First-principles data

With r2SCAN, we obtain for a (010)-oriented PdSn₄ surface (Ccce, No. 68) an E_vac − E_F of 4.15 eV. Calculations on the (110) surface of ZrTc2Zn (Fm-3m) with r2SCAN+rVV10 yield an E_vac − E_F of 3.63 eV. With r2SCAN, we obtain for a (021)-oriented Cu₄Te₅Se surface (Pmmn, No. 59) an E_vac − E_F of 4.82 eV. With r2SCAN, we obtain for the (101) surface of CoRu2B (Pnma) an E_vac − E_F of 4.60 eV. Calculations on a (210)-oriented B2 MgAg surface with r2SCAN yield an E_vac − E_F of 3.88 eV. With r2SCAN, we obtain for a (105)-oriented LiNi₂P₂ surface (I4/mmm, No. 139) (NM calculation) an E_vac − E_F of 4.29 eV. Calculations on a (011̄2)-oriented LuBiSe₂ surface (R3̄m, No. 166) with r2SCAN+rVV10 yield an E_vac − E_F of 4.39 eV. Calculations on the (012) surface of ZrTi3 (Pmmn) with r2SCAN yield an E_vac − E_F of 3.89 eV. Calculations on a (101)-oriented RuPdAl₂ surface (P4/mmm, No. 123) with r2SCAN yield an E_vac − E_F of 4.56 eV. Calculations on a (210)-oriented Co₄PtGa₅ surface (P4/m, No. 83) with r2SCAN yield an E_vac − E_F of 4.67 eV. Calculations on a (112̄0)-oriented Ni₂BeSi₂ surface (P3̄m1, No. 164) (NM calculation) with r2SCAN yield an E_vac − E_F of 5.03 eV. Calculations on a (001)-oriented MnAg₃ surface (P4/nmm, No. 129) with r2SCAN yield an E_vac − E_F of 4.29 eV. With r2SCAN, we obtain for a (100)-oriented In₂AsSe surface (P4/mmm, No. 123) an E_vac − E_F of 4.22 eV. With r2SCAN, we obtain for a (112̄0)-oriented Ir₃Si₂ surface (R3̄c, No. 167) an E_vac − E_F of 5.00 eV. Calculations on a (331)-oriented C15 YCo₂ surface with r2SCAN yield an E_vac − E_F of 3.17 eV. With r2SCAN+rVV10, we obtain for a (101̄4)-oriented W₂B₃ surface (R3̄m, No. 166) an E_vac − E_F of 4.54 eV. With r2SCAN+rVV10, we obtain for a (112̄0)-oriented In₂BiAs₂ surface (P6̄m2, No. 187) an E_vac − E_F of 4.13 eV. With r2SCAN, we obtain for a (211)-oriented HfNi₃ surface (Pm3̄m, No. 221) (NM calculation) an E_vac − E_F of 4.21 eV. With r2SCAN, we obtain for a (001)-oriented Ru₂VSi surface (P4/mmm, No. 123) an E_vac − E_F of 4.98 eV. Calculations on a (221)-oriented L12 PdCu₃ surface with r2SCAN yield an E_vac − E_F of 4.61 eV. Calculations on a (116)-oriented HfZnGa₂ surface (I4/mmm, No. 139) with PBEsol yield an E_vac − E_F of 4.18 eV. With r2SCAN, we obtain for a (221)-oriented TaO surface (Pm3̄m, No. 221) an E_vac − E_F of 3.75 eV. With r2SCAN+rVV10, we obtain for a (110)-oriented half-Heusler TiNiSb surface an E_vac − E_F of 4.41 eV. Calculations on a (011̄3)-oriented hexagonal Sb₂Te surface with r2SCAN+rVV10 yield an E_vac − E_F of 4.36 eV. With r2SCAN, we obtain for the (331) surface of Dy2IrAu (Fm-3m) an E_vac − E_F of 3.31 eV. With r2SCAN, we obtain for a (011̄4)-oriented Sc₄Hf₂Tc₃Al₃ surface (P3̄m1, No. 164) an E_vac − E_F of 4.03 eV. With r2SCAN, we obtain for the (100) surface of LaPtSi2 (Cmcm) an E_vac − E_F of 3.87 eV. Calculations on a (103)-oriented SrMg₂Si₂ surface (I4/mmm, No. 139) with r2SCAN yield an E_vac − E_F of 3.49 eV. With PBEsol, we obtain for a (001)-oriented Y₃SiSe₂ surface (I4/mmm, No. 139) an E_vac − E_F of 2.96 eV. With r2SCAN, we obtain for the (211) surface of Cu3In7 (Im-3m) an E_vac − E_F of 4.11 eV. With r2SCAN, we obtain for a (101)-oriented Mo₂Si surface (I4/mcm, No. 140) an E_vac − E_F of 4.28 eV. Calculations on a (104)-oriented Fe₃Rh₂Ir₃ surface (P4/mmm, No. 123) with r2SCAN yield an E_vac − E_F of 4.99 eV.